Simulation summary

With BEEF-vdW + harmonic transition-state theory on rescaled rev-vdW-DF2 geometries and vibrations, we obtain for inward diffusion of F at the Al-terminated θ-CuAl2(001) surface (the most weakly bound atom of an adsorbed layer of 9.6 F atoms/nm² (7 per cell), with the others left on the surface, from its most stable site up to 2.15 Å deep to that 2.15 to 5 Å deep) (remark: not checked against measurements; the layer reconstructs the surface, and other reconstructions may be lower; a whole plane shifted sideways, so it may depend on the slab's size; metastable, as a structure with a displaced host atom lies lower; a lower minimum on the outer side makes the barrier from there higher; the saddle leads to a state with a displaced host atom) a log₁₀(k/s⁻¹) at 200 °C of 6.6, a log₁₀(k/s⁻¹) at 300 °C of 7.7 and a log₁₀(k/s⁻¹) at 400 °C of 8.5. Calculations on HNMe2 adsorbed on bare 4H-SiC(11-20) (molecularly adsorbed at 0.93 per nm²) with r2SCAN+rVV10 (remark: this method missed its lab check) yield an adsorption energy, defined as E(adsorbate/surface) − E(surface) − E(free adsorbate) of -2.37 eV.